Within r2SCAN+rVV10, monoclinic osmium diselenide (OsSe2) (C2/m) is found to have a zz component of the Os electric-field-gradient tensor in its principal axis system of 18.3 ×10²¹ V/m², an EFG asymmetry parameter η at the Os site of 0.05, an Os NQCC (absolute value) of 381 MHz and a highest NQR transition frequency for Os of 190 MHz. Within r²SCAN, hexagonal Al3AuPdNiZr3 (P-6) is found to have a zz component of the Au electric-field-gradient tensor in its principal axis system of -9.62 ×10²¹ V/m², an EFG asymmetry parameter η at the Au site of 0.00, an Au NQCC (absolute value) of 127 MHz and a highest NQR transition frequency for Au of 63.6 MHz. rhombohedral Bi2AuK2Cs3 (R-3m) was studied in r2SCAN+rVV10, where its zz component of the Au electric-field-gradient tensor in its principal axis system equals -46.0 ×10²¹ V/m² and its EFG asymmetry parameter η at the Au site equals 0.00. cubic Hg4Pd (Im-3m) was studied in r²SCAN, where its zz component of the Hg electric-field-gradient tensor in its principal axis system equals -44.4 ×10²¹ V/m², its EFG asymmetry parameter η at the Hg site equals 0.00, its Hg NQCC (absolute value) equals 415 MHz and its highest NQR transition frequency for Hg equals 208 MHz. triclinic SnLa6O12 (P-1) was studied in r²SCAN, where its zz component of the Sn electric-field-gradient tensor in its principal axis system equals 9.39 ×10²¹ V/m² and its EFG asymmetry parameter η at the Sn site equals 0.16. SrGdAuTe3 (Cmcm) was studied in r2SCAN+rVV10, where its zz component of the Au electric-field-gradient tensor in its principal axis system equals 6.19 ×10²¹ V/m², its EFG asymmetry parameter η at the Au site equals 0.82, its Au NQCC (absolute value) equals 81.9 MHz and its highest NQR transition frequency for Au equals 45.3 MHz. Within r²SCAN, La6PdAl2 (P-62m) is found to have a zz component of the Pd electric-field-gradient tensor in its principal axis system of 12.3 ×10²¹ V/m², an EFG asymmetry parameter η at the Pd site of 0.02, a Pd NQCC (absolute value) of 197 MHz, a highest NQR transition frequency for Pd of 59.0 MHz, a zz component of the Al electric-field-gradient tensor in its principal axis system of 2.88 ×10²¹ V/m² and an EFG asymmetry parameter η at the Al site of 0.07. Within r²SCAN, orthorhombic Ga2AuMg6 (Immm) is found to have a zz component of the Au electric-field-gradient tensor in its principal axis system of 5.45 ×10²¹ V/m², an EFG asymmetry parameter η at the Au site of 0.30, an Au NQCC (absolute value) of 72.1 MHz and a highest NQR transition frequency for Au of 36.6 MHz. La2MgN (R3m) was studied in r2SCAN+rVV10, where its zz component of the Mg electric-field-gradient tensor in its principal axis system equals -1.04 ×10²¹ V/m², its Mg NQCC (absolute value) equals 5.02 MHz, its highest NQR transition frequency for Mg equals 1.51 MHz, its zz component of the N electric-field-gradient tensor in its principal axis system equals 0.27 ×10²¹ V/m², its N NQCC (absolute value) equals 0.131 MHz and its highest NQR transition frequency for N equals 0.098 MHz. orthorhombic Ga3IrBa (Imma) was studied in r²SCAN, where its zz component of the Ir electric-field-gradient tensor in its principal axis system equals -10.9 ×10²¹ V/m² and its EFG asymmetry parameter η at the Ir site equals 0.55. tetragonal CdPt2LiH (P4/mmm) was studied in r²SCAN, where its zz component of the Pt electric-field-gradient tensor in its principal axis system equals 22.5 ×10²¹ V/m² and its EFG asymmetry parameter η at the Pt site equals 0.48. monoclinic Ir2Ca2Sb (C2/c) was studied in r²SCAN, where its zz component of the Ir electric-field-gradient tensor in its principal axis system equals -22.3 ×10²¹ V/m² and its EFG asymmetry parameter η at the Ir site equals 0.67. monoclinic IrSr6Ba (C2/c) was studied in r²SCAN, where its zz component of the Ba electric-field-gradient tensor in its principal axis system equals 0.27 ×10²¹ V/m², its EFG asymmetry parameter η at the Ba site equals 0.39, its Ba NQCC (absolute value) equals 1.53 MHz, its highest NQR transition frequency for Ba equals 0.784 MHz, its zz component of the Ir electric-field-gradient tensor in its principal axis system equals -2.91 ×10²¹ V/m² and its EFG asymmetry parameter η at the Ir site equals 0.72. Within r²SCAN, orthorhombic InCoSc4 (Immm) is found to have a zz component of the Co electric-field-gradient tensor in its principal axis system of 8.24 ×10²¹ V/m², an EFG asymmetry parameter η at the Co site of 0.51, a Co NQCC (absolute value) of 83.7 MHz, a highest NQR transition frequency for Co of 17.4 MHz, a zz component of the In electric-field-gradient tensor in its principal axis system of -8.89 ×10²¹ V/m² and an EFG asymmetry parameter η at the In site of 0.33. Within r²SCAN, tetragonal Ga4Cu3PtSr2 (P-4m2) is found to have a zz component of the Pt electric-field-gradient tensor in its principal axis system of 3.83 ×10²¹ V/m² and an EFG asymmetry parameter η at the Pt site of 0.00. Mg2IrZn2 (C2/c) was studied in r²SCAN, where its zz component of the Ir electric-field-gradient tensor in its principal axis system equals 8.79 ×10²¹ V/m² and its EFG asymmetry parameter η at the Ir site equals 0.63. Within r2SCAN+rVV10, HgGa2Br6 (C2/c) is found to have a zz component of the Hg electric-field-gradient tensor in its principal axis system of -13.3 ×10²¹ V/m², an EFG asymmetry parameter η at the Hg site of 0.07, a Hg NQCC (absolute value) of 124 MHz and a highest NQR transition frequency for Hg of 62.3 MHz. Within r²SCAN, La2AgAu (Pm) is found to have a zz component of the Au electric-field-gradient tensor in its principal axis system of 20.2 ×10²¹ V/m², an EFG asymmetry parameter η at the Au site of 0.12, an Au NQCC (absolute value) of 267 MHz and a highest NQR transition frequency for Au of 134 MHz. orthorhombic Pd5IrLa6 (Immm) was studied in r²SCAN, where its zz component of the Ir electric-field-gradient tensor in its principal axis system equals -1.64 ×10²¹ V/m², its EFG asymmetry parameter η at the Ir site equals 0.01, its Ir NQCC (absolute value) equals 32.4 MHz and its highest NQR transition frequency for Ir equals 16.2 MHz. tetragonal Ga2AuNb (P4/mmm) was studied in r²SCAN, where its zz component of the Au electric-field-gradient tensor in its principal axis system equals 25.6 ×10²¹ V/m² and its EFG asymmetry parameter η at the Au site equals 0.00. Within r²SCAN, orthorhombic potassium aurate (KAuO2) (Cmcm) is found to have a zz component of the Au electric-field-gradient tensor in its principal axis system of -12.1 ×10²¹ V/m² and an EFG asymmetry parameter η at the Au site of 0.54. Within r²SCAN, tetragonal Cu3PtSr2Sb4 (P-4m2) is found to have a zz component of the Pt electric-field-gradient tensor in its principal axis system of -0.77 ×10²¹ V/m² and an EFG asymmetry parameter η at the Pt site of 0.00. Within r²SCAN, orthorhombic IrRh6Ni5 (Cmmm) is found to have a zz component of the Ir electric-field-gradient tensor in its principal axis system of -4.00 ×10²¹ V/m², an EFG asymmetry parameter η at the Ir site of 0.32, an Ir NQCC (absolute value) of 78.9 MHz and a highest NQR transition frequency for Ir of 40.1 MHz. Within r²SCAN, orthorhombic RhPt2Sb (Cmmm) is found to have a zz component of the Pt electric-field-gradient tensor in its principal axis system of -23.2 ×10²¹ V/m² and an EFG asymmetry parameter η at the Pt site of 0.09.